Fe$_5$Mn [#123] by r2SCAN meta-GGA -> volume 12.0 Å³/atom
Ni$_6$O$_7$ [#2] by r2SCAN meta-GGA -> volume 9.4 Å³/atom
Cu$_4$CsS$_3$ [#123] by r2SCAN meta-GGA -> volume 18.9 Å³/atom
Zn$_3$Th [#194] by r2SCAN meta-GGA -> volume 19.9 Å³/atom
AlMnEr [#74] by r2SCAN meta-GGA -> volume 19.4 Å³/atom
β-Al$_{12}$Mg$_{17}$ by r2SCAN meta-GGA -> volume 19.6 Å³/atom
Re$_2$Sc$_2$B$_2$C [#12] by r2SCAN meta-GGA -> volume 12.7 Å³/atom
ReTi$_2$ [#139] by DFT (PBEsol) -> volume 15.5 Å³/atom